DFT results

Formula & Space group & Case & Functional & Result \\
\hline
As5Ga8In2Sb5 & No. 8 & (001) biaxial strain, ε = -1% & PET-OMat-S (machine-learned potential) & strain-induced change in total energy 1.714 meV atom⁻¹; average of the two in-plane principal stresses (tension taken as positive) -0.987 GPa \\
fluorite cadmium difluoride & No. 225 & (111) biaxial strain, ε = +0.8% & PBE & strain-induced change in total energy 0.309 meV atom⁻¹; average of the two in-plane principal stresses (tension taken as positive) 0.664 GPa \\
GeO8Ti3 & No. 149 & -1.5% [0001] uniaxial strain & PET-OMat-S+D3(BJ) (machine-learned potential) & strain-induced change in total energy 1.067 meV atom⁻¹; stress along the uniaxial loading direction (positive for tension) -1.054 GPa \\
SnGeO4 & Cmmm & +3% uniaxial strain along [001] & rigid-ion Morse (force field) & strain-induced change in total energy 10.34 meV atom⁻¹; stress along the uniaxial loading direction (positive for tension) 10.20 GPa \\
lead hafnium niobium oxide Pb3HfNb2O9 & No. 65 & +2% (100) biaxial strain, out-of-plane dimension fixed & PET-MAD-S 1.6 (machine-learned potential) & strain-induced change in total energy 13.53 meV atom⁻¹; average of the two in-plane principal stresses (tension taken as positive) 7.644 GPa \\
rutile germanium(IV) oxide & No. 136 & +2.25% (110) biaxial strain, out-of-plane dimension fixed & PBE & strain-induced change in total energy 17.35 meV atom⁻¹; average of the two in-plane principal stresses (tension taken as positive) 12.09 GPa \\
copper cobalt tin sulphide & No. 42 & +3% [001] uniaxial strain & SevenNet-0 (machine-learned potential) & strain-induced change in total energy 1.913 meV atom⁻¹; stress along the uniaxial loading direction (positive for tension) 1.075 GPa \\
Zr4CP4 & I4/mmm & -0.75% biaxial strain in the (001) plane & SevenNet-0 (machine-learned potential) & strain-induced change in total energy 1.043 meV atom⁻¹; average of the two in-plane principal stresses (tension taken as positive) -0.921 GPa \\
cubic barium metatitanate & No. 221 & +1% [111] uniaxial strain & r2SCAN & strain-induced change in total energy 1.156 meV atom⁻¹; stress along the uniaxial loading direction (positive for tension) 3.175 GPa \\
Heusler TiFe2Sn & Fm-3m & -1% biaxial strain in the (001) plane & PET-OMAD-S (machine-learned potential) & strain-induced change in total energy 2.966 meV atom⁻¹; average of the two in-plane principal stresses (tension taken as positive) -3.592 GPa \\
GePdPt3Si3 & No. 6 & (100) biaxial strain, ε = +3% & SevenNet-0 (machine-learned potential) & strain-induced change in total energy 11.58 meV atom⁻¹; average of the two in-plane principal stresses (tension taken as positive) 3.891 GPa \\
SSeSi & No. 156 & [1-100], [0001] shear strain component = +0.75% & PBE+D3(BJ) & strain-induced change in total energy 0.040 meV atom⁻¹; shear stress 0.088 GPa \\